When CCHCO* dissociation into CHC* and CO* on Pt(111) is calculated with harmonic transition-state theory on r²SCAN+rVV10//rev-vdW-DF2 (remark: the same calculation in rev-vdW-DF2 missed its lab check on barriers), the base-10 logarithm of the forward reaction rate constant in s⁻¹ at 200 °C is 5.3, the base-10 logarithm of the forward reaction rate constant in s⁻¹ at 300 °C is 6.8, the base-10 logarithm of the forward reaction rate constant in s⁻¹ at 400 °C is 7.9 and the log10 of the site-normalized backward rate constant in s⁻¹ at unit coverages, 300 °C is 4.2.
We ran harmonic transition-state theory on optB88-vdW//rev-vdW-DF2 on the reaction CH<sub>2</sub>C(C)CH* → CH<sub>2</sub>CC* + CH* on Al-terminated D0₂₃-ZrAl<sub>3</sub>(110) (remark: the same calculation in rev-vdW-DF2 missed its lab check on barriers) and found that its base-10 logarithm of the forward reaction rate constant in s⁻¹ at 200 °C is -1.5, its base-10 logarithm of the forward reaction rate constant in s⁻¹ at 300 °C is 1.3, its base-10 logarithm of the forward reaction rate constant in s⁻¹ at 400 °C is 3.2 and its log10 of the site-normalized backward rate constant in s⁻¹ at unit coverages, 300 °C is 3.7.
When HCOOH* → HCOO* + H* on Ir(211) at an hfac precoverage of 1.6 nm⁻² (1.82 nm² cell, hfac: hexafluoroacetylacetonate) is calculated with harmonic transition-state theory on RPBE//rev-vdW-DF2, the base-10 logarithm of the forward reaction rate constant in s⁻¹ at 200 °C is 10.7, the base-10 logarithm of the forward reaction rate constant in s⁻¹ at 300 °C is 11.1, the base-10 logarithm of the forward reaction rate constant in s⁻¹ at 400 °C is 11.3 and the log10 of the site-normalized backward rate constant in s⁻¹ at unit coverages, 300 °C is 4.1.
When the elementary step Al(C<sub>2</sub>H<sub>5</sub>)<sub>3</sub>(ads) + CuCl(ads) → Al(C<sub>2</sub>H<sub>5</sub>)<sub>3</sub>Cl(ads) + Cu(ads) on η2-CuAl(001) (Al/Cu termination, axes b < c < a) is calculated with harmonic transition-state theory on r²SCAN+rVV10//rev-vdW-DF2 (remark: the same calculation in rev-vdW-DF2 missed its lab check on barriers; only an estimate, as no saddle converged), the log10 of the forward reaction rate per site in s⁻¹ at unit coverages and 200 °C is 0.6, the log10 of the forward reaction rate per site in s⁻¹ at unit coverages and 300 °C is 2.7, the log10 of the forward reaction rate per site in s⁻¹ at unit coverages and 400 °C is 4.1 and the log10 of the site-normalized backward rate constant in s⁻¹ at unit coverages, 300 °C is 8.2.
When the elementary step Ru(acac)2(CO)<sub>2</sub>(ads) → Ru(acac)(CO)<sub>2</sub>(ads) + acac(ads) on Si-precovered Ru(10-15) (5.9 Si/nm²) (1.69 nm² cell, acac: acetylacetonate) is calculated with harmonic transition-state theory on r²SCAN+rVV10//rev-vdW-DF2 (remark: the same calculation in rev-vdW-DF2 missed its lab check on clean surfaces' barriers; DFT didn't follow the whole path; may be too fast, as any rise to the separated fragments isn't counted), the base-10 logarithm of the forward reaction rate constant in s⁻¹ at 200 °C is 4.3, the base-10 logarithm of the forward reaction rate constant in s⁻¹ at 300 °C is 5.9, the base-10 logarithm of the forward reaction rate constant in s⁻¹ at 400 °C is 7.0 and the log10 of the fraction of gas-phase collisions with the surface that lead to reaction at 300 °C is 0.0.
We ran harmonic transition-state theory on optB88-vdW//rev-vdW-DF2 on the elementary step *CH<sub>3</sub>CH(CH<sub>3</sub>)NC(CH<sub>2</sub>)NCH(CH<sub>2</sub>)CH<sub>2</sub> → *CH<sub>3</sub>C(CH<sub>3</sub>)NC(CH<sub>2</sub>)NCH(CH<sub>2</sub>)CH<sub>2</sub> + *H on the Ni/Si-terminated (010) facet of NiSi in the cell setting with b < a < c (remark: the same calculation in rev-vdW-DF2 missed its lab check on barriers) and found that its base-10 logarithm of the forward reaction rate constant in s⁻¹ at 200 °C is 4.0, its base-10 logarithm of the forward reaction rate constant in s⁻¹ at 300 °C is 5.7, its base-10 logarithm of the forward reaction rate constant in s⁻¹ at 400 °C is 7.0 and its log10 of the site-normalized backward rate constant in s⁻¹ at unit coverages, 300 °C is 7.6.
We ran harmonic transition-state theory on r²SCAN+rVV10//rev-vdW-DF2 on the reaction Hf(CH3O)(MeCp)2(NH)* + H* → Hf(MeCp)2(NH)* + CH3OH* on Hf/N-terminated HfN(100) (remark: the same calculation in rev-vdW-DF2 missed its lab check on barriers; a much lower path may exist; only an estimate, as no saddle converged) and found that its log10 of the forward reaction rate per site in s⁻¹ at unit coverages and 200 °C is -21.4, its log10 of the forward reaction rate per site in s⁻¹ at unit coverages and 300 °C is -15.3 and its log10 of the forward reaction rate per site in s⁻¹ at unit coverages and 400 °C is -11.0.
We ran harmonic transition-state theory on rev-vdW-DF2 on the reaction ZrCpCl3* + H* → ZrCl3* + CpH* on Si-terminated ZrSi2(021) (axes c < a < b) (remark: this method missed its lab check on barriers; the saddle is only one stage's, and another may be higher; DFT didn't follow the whole path) and found that its log10 of the forward reaction rate per site in s⁻¹ at unit coverages and 200 °C is -8.9, its log10 of the forward reaction rate per site in s⁻¹ at unit coverages and 300 °C is -4.9, its log10 of the forward reaction rate per site in s⁻¹ at unit coverages and 400 °C is -2.0 and its log10 of the site-normalized backward rate constant in s⁻¹ at unit coverages, 300 °C is -3.0.
When the reaction SiHCl3* → SiCl3* + H* on Si-terminated PtSi(011) (axes b < a < c) precovered with 17.7 Pt per nm² (1.58 nm² cell) is calculated with harmonic transition-state theory on r²SCAN+rVV10//rev-vdW-DF2 (remark: the same calculation in rev-vdW-DF2 missed its lab check on clean surfaces' barriers; an adsorbed state may be short-lived; it may split as it lands; the saddle is mainly another motion than the bond's breaking; may be too fast, as any rise to the separated fragments isn't counted), the base-10 logarithm of the forward reaction rate constant in s⁻¹ at 200 °C is 12.0, the base-10 logarithm of the forward reaction rate constant in s⁻¹ at 300 °C is 12.1 and the base-10 logarithm of the forward reaction rate constant in s⁻¹ at 400 °C is 12.1.
We ran harmonic transition-state theory on r²SCAN+rVV10//rev-vdW-DF2 on cleavage of SiHCl<sub>3</sub>* into SiCl<sub>3</sub>* + H* on a tetragonal MoSi<sub>2</sub>(112) slab terminated by Si and pre-covered by 2.4 (CH<sub>3</sub>)<sub>3</sub>CN per nm² (supercell area of 1.65 nm²) (remark: the same calculation in rev-vdW-DF2 missed its lab check on clean surfaces' barriers; the barrier may be too low, as DFT didn't follow the whole path; may be too fast, as any rise to the separated fragments isn't counted) and found that its base-10 logarithm of the forward reaction rate constant in s⁻¹ at 200 °C is 6.4, its base-10 logarithm of the forward reaction rate constant in s⁻¹ at 300 °C is 7.5, its base-10 logarithm of the forward reaction rate constant in s⁻¹ at 400 °C is 8.4 and its log10 of the reactive sticking probability at 300 °C, assuming no blocking by the layer is -5.6.
When the reaction Mo(PhEt)2* → Mo(PhEt)* + PhEt* on Mo(321) (PhEt: ethylbenzene) is calculated with harmonic transition-state theory on rev-vdW-DF2 (remark: this method missed its lab check on barriers; an adsorbate's ring lies on the surface, and has nearly left its metal; the barrier may be too low, as DFT didn't follow the whole path), the base-10 logarithm of the forward reaction rate constant in s⁻¹ at 200 °C is 9.3, the base-10 logarithm of the forward reaction rate constant in s⁻¹ at 300 °C is 10.0, the base-10 logarithm of the forward reaction rate constant in s⁻¹ at 400 °C is 10.4 and the log10 of the site-normalized backward rate constant in s⁻¹ at unit coverages, 300 °C is 6.1.
We ran harmonic transition-state theory on RPBE//rev-vdW-DF2 on the elementary step MoI<sub>4</sub>* → MoI<sub>3</sub>* + I* on Mo<sub>3</sub>Si(110) (Si termination) with CH<sub>3</sub> pre-adsorbed at 7.4 per nm² (supercell area of 1.35 nm²) (remark: the layer has a lower arrangement that the search missed; the layer rearranges into a higher form than its reference, and a lower one may exist; only an estimate, as no saddle converged; may be too fast, as any rise to the separated fragments isn't counted; the reactant is unbound in this method, so this means little) and found that its base-10 logarithm of the forward reaction rate constant in s⁻¹ at 200 °C is -6.6, its base-10 logarithm of the forward reaction rate constant in s⁻¹ at 300 °C is -3.4 and its base-10 logarithm of the forward reaction rate constant in s⁻¹ at 400 °C is -1.1.
We ran harmonic transition-state theory on rev-vdW-DF2 on the reaction Ru(acac)2(CO)2* → Ru(CH3C(O)CC(CH3)O)(acac)(CO)2* + H* on Al-terminated RuAl(100) precovered with 1.9 acac per nm² (1.61 nm² cell, acac: acetylacetonate) (remark: this method missed its lab check on clean surfaces' barriers; an adsorbed state may be short-lived; may be too fast, as any rise to the separated fragments isn't counted) and found that its base-10 logarithm of the forward reaction rate constant in s⁻¹ at 200 °C is 7.4, its base-10 logarithm of the forward reaction rate constant in s⁻¹ at 300 °C is 8.3 and its base-10 logarithm of the forward reaction rate constant in s⁻¹ at 400 °C is 8.9.
When the reaction Ru(C6H6)* → Ru(cyclo[CCHCHCHCHCH])* + H* on Ru/Si-terminated CsCl-type RuSi(110) precovered with 14.4 Si per nm² (0.97 nm² cell) is calculated with harmonic transition-state theory on RPBE//rev-vdW-DF2 (remark: the surface itself rearranges; the barrier may be too low, as DFT didn't follow the whole path), the base-10 logarithm of the forward reaction rate constant in s⁻¹ at 200 °C is -6.6, the base-10 logarithm of the forward reaction rate constant in s⁻¹ at 300 °C is -3.1, the base-10 logarithm of the forward reaction rate constant in s⁻¹ at 400 °C is -0.6 and the log10 of the site-normalized backward rate constant in s⁻¹ at unit coverages, 300 °C is 1.4.
When the cleavage of SiH<sub>4</sub>* into SiH<sub>3</sub>* and H* on the (100) face of Co/Si-terminated CoSi predosed with 0.6 iPr-dad per square nanometre (1.56 nm² cell, iPr-dad: 1,4-diisopropyl-1,4-diazabutadiene) is calculated with harmonic transition-state theory on r²SCAN+rVV10//rev-vdW-DF2 (remark: the same calculation in rev-vdW-DF2 missed its lab check on clean surfaces' barriers; the energy of spin polarization is rev-vdW-DF2's; an adsorbed state may be short-lived; the saddle has no imaginary mode on a rigid slab; the saddle is mainly another motion than the bond's breaking; the slab's lower magnetic state isn't used), the base-10 logarithm of the forward reaction rate constant in s⁻¹ at 200 °C is 11.1, the base-10 logarithm of the forward reaction rate constant in s⁻¹ at 300 °C is 11.3 and the base-10 logarithm of the forward reaction rate constant in s⁻¹ at 400 °C is 11.4.
We ran harmonic transition-state theory on RPBE//rev-vdW-DF2 on the reaction SiH3CH3* → SiH2CH3* + H* on Si/Ti-terminated Ti5Si3(0001) (remark: the program warned about an electronic state; it probably has a faster way to split) and found that its base-10 logarithm of the forward reaction rate constant in s⁻¹ at 200 °C is 8.2, its base-10 logarithm of the forward reaction rate constant in s⁻¹ at 300 °C is 9.1, its base-10 logarithm of the forward reaction rate constant in s⁻¹ at 400 °C is 9.7, its log10 of the site-normalized backward rate constant in s⁻¹ at unit coverages, 300 °C is 1.5 and its log10 of the fraction of gas-phase collisions with the surface that lead to reaction at 300 °C is 0.0.
When the surface step Si<sub>2</sub>Cl<sub>6</sub>* → SiCl<sub>2</sub>SiCl<sub>3</sub>* + Cl* on the Ni termination of δ-Ni<sub>2</sub>Si(100) (cell axes b < a < c) covered beforehand with 1.9 PF<sub>3</sub> per nm² (supercell area of 1.05 nm²) is calculated with harmonic transition-state theory on r²SCAN+rVV10//rev-vdW-DF2 (remark: the same calculation in rev-vdW-DF2 missed its lab check on clean surfaces' barriers; may be too fast, as any rise to the separated fragments isn't counted), the base-10 logarithm of the forward reaction rate constant in s⁻¹ at 200 °C is 8.2, the base-10 logarithm of the forward reaction rate constant in s⁻¹ at 300 °C is 8.9 and the base-10 logarithm of the forward reaction rate constant in s⁻¹ at 400 °C is 9.4.
When the surface step H<sub>2</sub>O* + Cl* → HCl* + OH* on an Rh(211) slab carrying 5.6 preadsorbed Cl atoms per nm² (supercell area of 1.07 nm²) is calculated with harmonic transition-state theory on rev-vdW-DF2 (remark: this method missed its lab check on clean surfaces' barriers), the log10 of the forward reaction rate per site in s⁻¹ at unit coverages and 200 °C is -2.3, the log10 of the forward reaction rate per site in s⁻¹ at unit coverages and 300 °C is 0.3, the log10 of the forward reaction rate per site in s⁻¹ at unit coverages and 400 °C is 2.1 and the log10 of the site-normalized backward rate constant in s⁻¹ at unit coverages, 300 °C is 8.3.
We ran harmonic transition-state theory on optB88-vdW//rev-vdW-DF2 on Al(CH<sub>3</sub>CH(CH<sub>2</sub>)CH<sub>3</sub>)F<sub>2</sub>* → AlF<sub>2</sub>* + CH<sub>3</sub>CH(CH<sub>2</sub>)CH<sub>3</sub>* on the Al-terminated NiAl(100) surface (remark: the same calculation in rev-vdW-DF2 missed its lab check on barriers) and found that its base-10 logarithm of the forward reaction rate constant in s⁻¹ at 200 °C is 4.7, its base-10 logarithm of the forward reaction rate constant in s⁻¹ at 300 °C is 6.1, its base-10 logarithm of the forward reaction rate constant in s⁻¹ at 400 °C is 7.1, its log10 of the site-normalized backward rate constant in s⁻¹ at unit coverages, 300 °C is 6.0 and its log10 of the fraction of gas-phase collisions with the surface that lead to reaction at 300 °C is 0.0.
When surface AlH(CH<sub>3</sub>)<sub>2</sub> splitting into AlH(CH<sub>3</sub>) and CH<sub>3</sub>, all adsorbed, on Al/Sc-terminated Al<sub>3</sub>Sc(111) precovered with 8.6 Cl per nm² (supercell area of 1.16 nm²) is calculated with harmonic transition-state theory on RPBE//rev-vdW-DF2, the base-10 logarithm of the forward reaction rate constant in s⁻¹ at 200 °C is -4.6, the base-10 logarithm of the forward reaction rate constant in s⁻¹ at 300 °C is -1.7 and the base-10 logarithm of the forward reaction rate constant in s⁻¹ at 400 °C is 0.3.
We ran harmonic transition-state theory on rev-vdW-DF2 on the reaction Al(iPr-amd)Cl* → AlCl* + iPr-amd* on Al/Cu-terminated θ-CuAl2(101) (iPr-amd: N,N'-diisopropylacetamidinate) (remark: this method missed its lab check on barriers) and found that its base-10 logarithm of the forward reaction rate constant in s⁻¹ at 200 °C is -1.7, its base-10 logarithm of the forward reaction rate constant in s⁻¹ at 300 °C is 0.8, its base-10 logarithm of the forward reaction rate constant in s⁻¹ at 400 °C is 2.6 and its log10 of the site-normalized backward rate constant in s⁻¹ at unit coverages, 300 °C is 3.3.
When the elementary step Si<sub>2</sub>Cl<sub>6</sub>* → SiCl<sub>2</sub>SiCl<sub>3</sub>* + Cl* on NiSi<sub>2</sub>(111) (Si termination) with CO pre-adsorbed at 5.2 per nm² (supercell area of 1.15 nm²) is calculated with harmonic transition-state theory on rev-vdW-DF2 (remark: this method missed its lab check on clean surfaces' barriers; the surface itself rearranges; may be too fast, as any rise to the separated fragments isn't counted), the base-10 logarithm of the forward reaction rate constant in s⁻¹ at 200 °C is 2.6, the base-10 logarithm of the forward reaction rate constant in s⁻¹ at 300 °C is 4.2, the base-10 logarithm of the forward reaction rate constant in s⁻¹ at 400 °C is 5.4 and the log10 of the reactive sticking probability at 300 °C, assuming no blocking by the layer is -7.8.
We ran harmonic transition-state theory on optB88-vdW//rev-vdW-DF2 on the reaction (Cp)* → cyclo[CCHCHCHCH]* + H* on Si-terminated Mo5Si3(110) (remark: the same calculation in rev-vdW-DF2 missed its lab check on barriers) and found that its base-10 logarithm of the forward reaction rate constant in s⁻¹ at 200 °C is 6.2, its base-10 logarithm of the forward reaction rate constant in s⁻¹ at 300 °C is 7.4, its base-10 logarithm of the forward reaction rate constant in s⁻¹ at 400 °C is 8.3 and its log10 of the site-normalized backward rate constant in s⁻¹ at unit coverages, 300 °C is 3.7.
When H loss from AlH(CH<sub>3</sub>)<sub>2</sub>* to give Al(CH<sub>3</sub>)<sub>2</sub>* and H* on the Al-terminated (110) facet of Al<sub>3</sub>Ta already carrying 7.2 Br adatoms per nm² (supercell area of 1.4 nm²) is calculated with harmonic transition-state theory on r²SCAN+rVV10//rev-vdW-DF2 (remark: the same calculation in rev-vdW-DF2 missed its lab check on clean surfaces' barriers; the surface itself rearranges; the layer rearranges into a lower form than its reference; the layer has a lower arrangement that the search missed; the barrier may be too high, as the path starts above the reactants' lowest state; the saddle has no imaginary mode on a rigid slab; counts from the reactant's rearranged layer; the top may be too high, as its layer is in a higher form than the reactant's; may include a further rebuilding of the surface), the base-10 logarithm of the forward reaction rate constant in s⁻¹ at 200 °C is 2.0, the base-10 logarithm of the forward reaction rate constant in s⁻¹ at 300 °C is 3.7 and the base-10 logarithm of the forward reaction rate constant in s⁻¹ at 400 °C is 4.9.